Crystal & System & Method & Interatomic distance between La and the closest of the silicon atoms neighboring it or its unrelaxed position [angstrom] & Longitudinal spring constant between lanthanum and its nearest silicon atom among the neighbors of its relaxed and initial positions [eV/Å²] & Distance r(La–C) to the 2 nearest C atoms adjacent to La or to its site before relaxation [angstrom] & La–C bond-stretching force constant k (2 closest C among the neighbours of La and of its original site) [eV/Å²] & Lanthanum–silicon separation (2nd–3rd closest Si atoms neighbouring La or its initial position) [angstrom] & La–Si bond-stretching force constant k (2nd–3rd closest Si among the neighbours of La and of its original site) [eV/Å²] \\
\hline
4H-SiC & La at the C position, 4H polytype, hexagonal (h) C site, charge -1, La relaxed off the site & DFT-r2SCAN & 2.61 & 8.9 & 2.65 & 2.3 & 2.70 & 7.2 \\